DFT results

Ag4LiZn3 [Im-3m]; AM05 (remark: doubtful); energy of mixing from AgZn and AgLi in the Pm-3m structure: -26.80 meV/atom
Ag4Li3Zn [Im-3m]; r2SCAN meta-GGA (remark: doubtful); energy of mixing from AgZn and AgLi in the Pm-3m structure: -29.56 meV/atom